- pyridine adsorbed on amorphous SiO2 with 4.1 Si-CH3 per nm², molecular adsorption, coverage 0.69 nm⁻²: CCSD(T)-corrected RPA+rSE//r2SCAN+rVV10 (remark: not checked against measurements; one small patch, and a learned potential made the glass) E_slab+ads − E_slab − E_ads,free -0.54 eV
- 2H-tungsten disulfide (P6_3/mmc, #194), substitutional Ba impurity at the W site (Ba_{W}), atoms exchanged with reservoirs of the pure elements: HSE06 (remark: not converged with the cell's size; a hybrid suits this metal reservoir poorly; not checked against measurements) defect formation energy with E_F halfway between the VBM and CBM 5.78 eV, lowest-formation-energy charge state at midgap -1 e, E_f(q = 0, E_F = E_VBM) 6.24 eV, E_f(q = -1, E_F = E_VBM) 6.58 eV, E_f(q = -2, E_F = E_VBM) 7.75 eV
- Gd-doped wurtzite GaN with Gd on 33.3% of cation sites, (0001) film, -3% biaxial strain, one Ga32Gd16N48 SQS: r2SCAN+rVV10 crystal density 7.196 g/cc, effective polar-mode frequency perpendicular to the c-axis 468 1/cm, effective polar optical phonon frequency parallel to the c axis 441 1/cm
- a shorted capacitor of wurtzite AlN (0001) between Pt(111) electrodes, 16 cation planes thick, fcc Pt strained to fit the film, abrupt single-domain model: TASK on r2SCAN+rVV10 geometries (remark: the same calculation in HSE06 missed its lab check; an electrode reconstructed) φ_Bn at the interface where P points from the electrode into the film 4.39 eV, Φ_n (P pointing toward the interface) 4.40 eV, p-type SBH (polarization away from the interface) 1.62 eV, p-type SBH (polarization into the interface) 1.61 eV
- gaseous WO2H, name: hydridodioxotungsten: r2SCAN-D4//ωB97X-D3(BJ) (remark: not checked against measurements) IE_v 9.54 eV, adiabatic ionization energy 9.02 eV, vertical electron affinity 1.79 eV
- Sn_Co in CoSi(100) (Co/Si-terminated, site depth 0.1 Å), structural relaxation displaces tin from the site: BEEF-vdW on rescaled rev-vdW-DF2 geometries (remark: the same calculation in rev-vdW-DF2 missed its lab check on pure metals; the clean slab may be magnetic; metastable, as the impurity lies lower away from the site) substitution energy (Sn taken from solid α-Sn, Co returned to ferromagnetic solid Co) 0.30 eV
- beta-silicon nitride, substitutional Cd impurity at the Si site (Cd_{Si}), total magnetic moment 1 μB for q = +1 and 2 μB for q = 0: r2SCAN (remark: the spin is unsure; a lower electronic state was found; one vibration describes it poorly; the carrier changes its orbital on the way; one charge would lose its carrier to a band; from an extrapolated curve; such barriers missed their lab check, and real ones can be far lower) Marcus activation energy for electron capture by the defect in charge state +1 0.05 eV, ΔE_b for hole capture, q = 0 (classical, from potential energy curves along the configuration coordinate) 1.32 eV, nonradiative hole capture barrier in the Marcus approximation, charge state 0 before capture 1.53 eV
- TaRhGe (Pnma), r2SCAN structure, axes b < a < c: PBEsol mean Fermi velocity v_F 2.86 ×10⁵ m/s
- Mg/Si co-substituted wurtzite GaN with cation-site fractions of 16.7% Mg and 16.7% Si, (0001) film, -2% biaxial strain, one Ga32Mg8Si8N48 SQS: r2SCAN+rVV10 (remark: not checked against measurements) unit-cell edge length a 3.102 angstrom, c-axis lattice parameter 5.180 angstrom
- CH2C(CH2)NCHC* → CH2C(CH2)N* + CHC* on Si-terminated NiSi2(111): RPBE//rev-vdW-DF2 activation energy from the adsorbed reactant 1.43 eV
- amorphous In-Ga-Zn oxide (In:Ga:Zn = 1:1:2), O atom (bonded to 1 In and 3 Zn; 3.24 Å from the defect) at an O vacancy (charge +2; the missing O was bonded to 1 Ga and 2 Zn; nearest metals Zn at 2.4 Å, Zn at 2.5 Å, Ga at 3.0 Å, Zn at 3.6 Å and Zn at 3.6 Å): r2SCAN (remark: such values missed their lab check; a learned potential made the glass) nuclear quadrupole coupling constant C_Q of ¹⁷O 1.54 MHz, electric-field-gradient (EFG) asymmetry η 0.49
- InP:Sn (F-43m, [Sn] = 1.2×10²¹ cm⁻³, 6.25% of the In sublattice), periodic impurity array (q = 0), undoped r2SCAN+rVV10 latt. params., w/o SOC: HSE06 on r2SCAN geometries (remark: this method missed its lab check) optical band gap widening of the undoped host with the same number of electrons in the rigid-band model 1.220 eV, electron optical mass (pristine host, rigid-band model, same carrier concentration) 0.293 m_e, unscreened plasma frequency ħω_p (rigid-band model of the undoped host, same electron density) 2.40 eV
- gaseous Nb(NMe2)2, name: bis(dimethylamido)niobium: ωB97M-V//ωB97X-D3(BJ) Nb 4d character of the vertically ionized orbital 78 %, N 2p character of the vertically ionized orbital 8 %, Nb 5s character of the vertically ionized orbital 7 %, proportion of the orbital vacated on vertical ionisation lying outside the occupied shells of the free atoms 4 %, root-mean-square orbital radius r_rms of the electron removed by vertical ionization 1.6 angstrom
- gas-phase reaction MoCp(CO)2(NO) → MoCp(CO)(NO) + CO: optB88-vdW//PBE0-D3(BJ) (remark: the same calculation in ωB97M-V missed its lab check; a ground state's spin is unsure) ΔH_rxn at 298 K 228.1 kJ mol⁻¹
- dissociation of adsorbed SiCl2OH into SiClOH* and Cl* on Si-terminated t-WSi2(112) (tetragonal): optB88-vdW//rev-vdW-DF2 (remark: the same calculation in rev-vdW-DF2 missed its lab check; the saddle is mainly another motion than the bond's breaking) activation energy from the adsorbed reactant 0.28 eV
- fourth transition state in the aqueous cleavage of the Si-N bond of Si(OSiH3)2(NH2)-NHSiH3 (a cluster model of silicon oxynitride) by acid hydrolysis with H3O⁺, 3 further explicit waters, etchant at 1 mol/L, associative path; at this point: Si-N breaks: ωB97M-V/SMD//B3LYP-D4 Si-N WBO (bond to leaving group) 0.17, IAO charge on the central Si atom 1.89 e, IAO atomic charge on the departing N atom -0.98 e
- hydroxylated monoclinic ZrO2(-111), with 4.5 bridging OH per nm², carrying the product of O-H* + RuO4 → O-RuO3(OH)*, reaction RuO3(OH)* + H2 → (RuO3(OH)·H2)* (with its H-H bond parted), 1.33 nm² supercell: optB88-vdW//r2SCAN+rVV10 (remark: not checked against measurements) activation barrier relative to the adsorbed state 0.17 eV, saddle-point energy relative to the isolated reactants 0.08 eV, energy of the adsorbed products relative to the separated reactants -2.83 eV
- 180° (100) wall between ferroelectric domains of Pca21 orthorhombic HfO2, same tetragonal pattern in both domains, half-unit-cell polar-layer offset, 0% strain along a and -1.5% along b, both perpendicular to the polarization: r2SCAN+rVV10 avg. Hf bond length, mid-domain 2.137 angstrom, ⟨d(Hf)⟩ at the DW 2.147 angstrom, mean bond length l_av of Hf at the top of the barrier to domain-wall motion 2.131 angstrom
- gaseous V(SH)2, name: bis(sulfanyl)vanadium: CCSD(T)//ωB97X-D3(BJ) (remark: not checked against measurements) IE_v 8.76 eV, adiabatic ionization energy 8.00 eV, vertical electron affinity 1.55 eV, AEA 1.58 eV, vertical detachment energy of the anion 1.69 eV
- hydroxylated α-Al2O3(0001) surface with 15.3 bridging OH groups per nm², band of the O-H stretch of OH bonded to two Al (the higher in wavenumber of 2 such; 3 modes per cell) at the reacting site before the step O-H* + MoCl5 → O-MoCl4* + HCl, cell area 1.4 nm²: rev-vdW-DF2 mean bond distance of the stretching bonds 0.968 angstrom
- gaseous LaH(vinyl)2⁺, doublet, rearranged, cation of: hydridodivinyllanthanum: ωB97X-D3(BJ) ZPVE 2.477 eV
- gaseous NiF(dmap), name: (1-dimethylamino-2-propoxo)fluoronickel: ωB97M-V//ωB97X-D3(BJ) (remark: the singlet is spin-contaminated, so the true gap may differ much) E(singlet) − E(triplet) 0.42 eV
- TiSi2 (Fddd), 0.2 at.% excess Si, with a the shortest axis and c the longest: r2SCAN + dilute-defect thermodynamics (remark: this method missed its lab check on diffusion in compounds; a lower path may exist) Q_eff for b-axis diffusion via divacancies at 300 °C, E_f + E_m 5.05 eV
- bimolecular gas-phase addition [Nb((CH3)3CN)(N(CH3)2)3] + NH3 → [Nb((CH3)3CNH)(N(CH3)2)3(NH2)]: transition-state theory with Eckart tunneling on PW6B95-D3(BJ)//ωB97X-D3(BJ) (remark: not checked against measurements; may be far slower at low pressure) log₁₀[k_∞(100 °C)/(cm³ molec⁻¹ s⁻¹)] -24.5, log₁₀[k_∞(200 °C)/(cm³ molec⁻¹ s⁻¹)] -22.3, log₁₀[k_∞(300 °C)/(cm³ molec⁻¹ s⁻¹)] -20.7, log₁₀[k_∞(400 °C)/(cm³ molec⁻¹ s⁻¹)] -19.6
- gas-phase reaction GeCl(NMe2)3 → Ge(NMe2)3 + Cl: CCSD(T)//PBE0-D3(BJ) BDE at 298 K 411.6 kJ mol⁻¹
- Si–Cl cleavage of Si(OH)3-Cl by F⁻ (in water), 1 M etchant, 3 more waters treated explicitly, associative channel: ωB97M-V/SMD//B3LYP-D4 (remark: this method missed its lab check; the change with temperature is unreliable) largest free energy barrier at 80 °C measured from the reactants or any preceding minimum 35.8 kJ mol⁻¹, log10 of the Eyring rate constant per bond (s⁻¹) at 80 °C and 1 M etchant 7.6
- Ge(100) (2×1) reconstructed surface with every dimer atom capped by one H, BCl3 adsorbed, 1.28 nm² supercell: r2SCAN+rVV10 (remark: not checked against measurements) E_ads of the molecule (negative = bound) -0.29 eV
- Si(001)-(2×1)-H surface with SB steps (rebonded), reaction H* + H* → H2(g) (recombinative desorption) at two neighbouring rebonded atoms at a step's foot (Si-H and Si-H), 4.73 nm² surface cell: r2SCAN+rVV10 zero-point vibrational energy correction to the barrier height -0.10 eV, difference in zero-point energy between the separated products and the reactant state (products minus reactant) -0.16 eV
- gas-phase dissociative electron attachment e⁻ + AlMe2(nPr) → AlMe2⁻ + nPr: ωB97M-V//ωB97X-D3(BJ) (remark: not checked against measurements) E_th (thermochemical, 0 K) 2.49 eV
- iridium (Ir) (Fm-3m, #225), under uniaxial compression along [110], all other stress components relaxed: r2SCAN (remark: not checked against measurements; approximate; only a few wavevectors were tested) σ_true at first loss of stability (by phonon softening) 111.3 GPa, nominal compressive strain at the onset of instability 10.9 %
- gas-phase reaction In(NHMe)3 → In(NHMe)2 + NHMe: a collision-limit estimate on ωB97M(2)//PBE0-D3(BJ) (remark: not checked against measurements) log10 k_∞ (s⁻¹), upper bound, 200 °C -10.3, log10 k_∞ (s⁻¹), upper bound, 300 °C -5.1, log10 k_∞ (s⁻¹), upper bound, 400 °C -1.5
- O-bound Ru(CO)3(TMM·H) complex from the reaction of Ru(TMM)(CO)3 (TMM = trimethylenemethane) with surface O-H on amorphous TiO2 having 4.1 OH per nm², reaction Ru(CO)3(tmm·H)* + H2 → Ru(CO)2(tmm·H)(H2)* + CO, 1.46 nm² supercell: HSE06-D3(BJ)//r2SCAN+rVV10 (remark: not checked against measurements; one patch of a glass that a learned potential made) energy of the adsorbed products relative to the separated reactants 0.75 eV, ΔE_rxn (separated reactants → separated products) 0.97 eV, ΔE_des (gaseous product) 0.22 eV